Computed values

| crystal | theory | result |
|---|---|---|
| Se for Si in plane 2 (site 1, with 4 Si as neighbours) at a contact of amorphous Ti0.33Si0.67 on Si, sample 2 | a tunnelling model on r2SCAN (VASP, relaxed) | log10 of the specific contact resistance in Ω cm² -9.44 |
| As hopping along Si⁰-Si²⁺-O at a rough Si(001)/SiO2 interface (entry 4: Si-Si 2.37 Å, Si-O-Si 128°) at -1.2% strain | PET-MAD (a learned potential) | formation energy referenced to the atom in crystalline Si 3.35 eV; reaction energy of the hop -0.0436 eV |
| vacancy-containing (112̄2) GB in Ru (tight site vacant) | PET-MAD (a learned potential) | segregation energy per point defect 0.159 eV; grain boundary excess energy 2.17 J m⁻²; GB excess volume 0.570 Å |
| Ga atom migrating along Si(0)–Si(II)–O in Si(110)–SiO₂ interface model A (entry 2, 2.34 Å Si–Si bond, 128° Si–O–Si angle) strained by -1.2% | PET-MAD (a learned potential) | reaction energy of the hop 0.343 eV; migration energy 1.20 eV |
| O-covered Al(111) under a strain of +7.5% | the mean of r2SCAN and BEEF-vdW | oxygen adsorption energy (θ = 1/4 ML) -4.49 eV; differential O adsorption energy from 1/4 to 1/2 ML -5.00 eV; oxygen adsorption energy for the coverage step from 1/2 to 1 ML -5.38 eV; adsorption-induced work-function shift ΔΦ at θ = 1/4 ML -0.10 eV; ν(O–surface) at 1/4 ML coverage 361 1/cm; energy change on swapping the surface and subsurface layers under oxygen 0.00 eV/atom |
| Σ3 (111) twin boundary in molybdenum with sulfur replacing the host atom at the crowded site | PET-MAD (a learned potential) | segregation energy per point defect -2.35 eV; GB excess volume 0.886 Å |
| P-doped a-Pt₀.₅₀Si₀.₅₀/Si contact (sample 3, dopant on Si site 1 in plane 3, with 4 Si neighbors) | HSE06+SOC | segregation energy with respect to a bulk site -1.18 eV; electron barrier height shift -0.690 eV |
| Se dopant occupying Si site 1 in layer 4 of an amorphous Ti₀.₃₃(Si,Ge)0.67 contact to Si₀.₅Ge₀.₅ (1 Ge and 3 Si nearest neighbors, sample 2) | r2SCAN (VASP, unrelaxed) | segregation energy with respect to a bulk site -0.449 eV; electron barrier height shift -1.01 eV |
| W Σ5(310) GB with interstitial H (site 1) in a 2× supercell | LDA (SIESTA, unrelaxed, minimal basis) | area-specific resistance (ASR) 0.4244 fΩ m² |
| O-covered Mo(110) | r2SCAN (VASP, four layers) | oxygen adsorption energy (θ = 1/4 ML) -4.44 eV; differential O adsorption energy from 1/4 to 1/2 ML -4.14 eV; adsorption-induced work-function shift ΔΦ at θ = 1/4 ML -0.02 eV; ν(O–surface) at 1/4 ML coverage 488 1/cm |
| nitrogen moving between two CH₂-substituted O sites by way of Si⁴⁺ at the -1.2%-strained interface between Si(110) and SiO₂ (model A, Si–O–Si angles of 143° and 138° around site 30) | r2SCAN (CP2K, relaxed) | reaction energy of the hop 2.80 eV; migration energy 4.47 eV |
| a Σ9(221) grain boundary in Cu with O in hole 1 and S for its tight atom | LDA (Quantum ESPRESSO, on a learned potential's structure) | segregation energy per point defect -0.782 eV; grain boundary excess energy -0.4 J m⁻² |
| oxygen adlayer formed by exposing Zr(0001) to 1 langmuirs of O₂ at 450 K | the mean of r2SCAN and BEEF-vdW | adsorption energy of the last-adsorbed oxygen atoms -6.04 eV; E_ads,avg(O) -6.04 eV |
| O₂ on W(110) at an oxygen coverage of 1/4 ML | the mean of r2SCAN and BEEF-vdW | E_a for O₂ dissociation 0.00 eV; ΔE for dissociative adsorption of O₂ -7.75 eV; work function before O₂ adsorption 4.92 eV |
| Ge hop via Si³⁺-O-Si⁴⁺ at the Si(111)–SiO₂ interface (model A, crossing site 3, ∠Si-O-Si = 124°, ε = -1.0%) | hybrid DFT (HSE06) | formation energy referenced to the atom in crystalline Si 4.38 eV; reaction energy of the hop 1.26 eV |
| Cu Σ19(331) GB with interstitial S at site 1 in a 2-fold supercell | PET-MAD (a learned potential) | segregation energy per point defect -0.869 eV; GB excess volume 0.774 Å |
| Σ5(210) grain boundary in copper with carbon atoms occupying interstices 1 and 2 in a 2-fold supercell | LDA (CP2K, on a learned potential's structure) | area-specific resistance (ASR) 0.6734 fΩ m² |
| O* on the Al monolayer of Al/Pt/Ru(0001) with -0.5% applied strain | PET-MAD (a learned potential) | oxygen adsorption energy (θ = 1/4 ML) -5.29 eV; differential O adsorption energy from 1/4 to 1/2 ML -5.83 eV; oxygen adsorption energy for the coverage step from 1/2 to 1 ML -6.20 eV; ν(O–surface) at 1/4 ML coverage 478 1/cm |
| oxygen adlayer formed by exposing Rh(111) to 1000 langmuirs of O₂ at 250 K | kinetic Monte Carlo on r2SCAN (VASP) | oxygen coverage 0.49 ML |
| Si hopping along Si⁰-Sn(for Si¹⁺)-O at a Si(110)/SiO2 interface, model A (entry 28: Si-Si 2.37 Å, Si-O-Si 143°) at -0.1% strain | PET-MAD (a learned potential) | formation energy referenced to the atom in crystalline Si 2.46 eV; reaction energy of the hop 0.170 eV |
| P hopping along Si⁰-Si³⁺-NH(for O) at a Si(110)/SiO2 interface, model A (entry 43: Si-Si 2.37 Å, Si-O-Si 145°) at +6.3% strain | PET-MAD (a learned potential) | reaction energy of the hop 2.12 eV; migration energy 2.59 eV |
| P for Si in plane 5 (site 1, with 4 Si as neighbours) at a contact of amorphous Co0.50Si0.50 on Si, sample 1 | HSE06 (our DFT code, unrelaxed) | segregation energy with respect to a bulk site -0.608 eV; electron barrier height shift -1.10 eV |
| C in a void of the film (site 3, with 1 Ti and 2 Ge as neighbours) at a contact of amorphous Ti0.50(Si,Ge)0.50 on Si0.5Ge0.5, sample 4 | DFT (r2SCAN) | volume change on adding the dopant 0.934 Å3; remaining energy difference once the dopant is removed 0.0016 eV; magnitude of the irreversible volume change left after dopant removal 0.087 Å3 |
| B dopant occupying Si site 2 in layer 3 of an amorphous Ti₀.₆₂(Si,Ge)0.38 contact to Si₀.₅Ge₀.₅ (2 Ge and 2 Si nearest neighbors, sample 1) | a tunnelling model on HSE06+SOC | log10 of the specific contact resistance in Ω cm² -9.29 |
| a Σ3(112) grain boundary in Cu with O in hole 1, in a 2-fold cell | PET-MAD (a learned potential) | segregation energy per point defect -0.819 eV; GB excess volume 0.449 Å |
| O hopping along Ge(for Si³⁺)-CH2(for O)-Si⁴⁺ at a Si(001)/SiO2 interface, model A (across 1: Si-O-Si 118°) at -4.0% strain | PET-MAD (a learned potential) | formation energy referenced to the atom in crystalline Si 1.88 eV; migration energy 1.13 eV |
| B for Si in plane 4 (site 4, with 4 Si as neighbours) at a contact of amorphous Ti0.50Si0.50 on Si, sample 1 | HSE06+SOC | segregation energy with respect to a bulk site -0.872 eV; electron barrier height shift 0.565 eV |
| Σ3(112) tungsten grain boundary with phosphorus segregated to interstitial site 1 | r2SCAN (our DFT code, on a learned potential's structure, coarse mesh) | segregation energy per point defect -0.89 eV |
| oxygen on Pd(111) at -3% strain | PET-MAD (a learned potential) | oxygen adsorption energy (θ = 1/4 ML) -2.05 eV; differential O adsorption energy from 1/4 to 1/2 ML -1.26 eV; oxygen adsorption energy for the coverage step from 1/2 to 1 ML 0.266 eV; ν(O–surface) at 1/4 ML coverage 489 1/cm |
| Σ5(210) boundary in rhodium with F occupying interstice 1 and H occupying interstice 2 | PET-MAD (a learned potential) | segregation energy per point defect -0.996 eV; GB excess volume 0.947 Å |
| Si migration along Si³⁺–O–Ge (Ge substituting for Si⁴⁺) at the Si(110)/SiO₂ interface under -0.1% strain (model A, crossing 1, Si–O–Si angle 125°) | HSE06 (CP2K, on a learned potential's structure) | formation energy referenced to the atom in crystalline Si 3.34 eV; reaction energy of the hop -1.29 eV |
| substitutional P on Si site 3 (3 Ti, 1 Ge and 2 Si neighbors) in the amorphous Ti₀.₅₀(Si,Ge)0.50 contact layer on Si₀.₅Ge₀.₅ (sample 17) | a tunnelling model on HSE06+SOC | log10 of the specific contact resistance in Ω cm² -8.79 |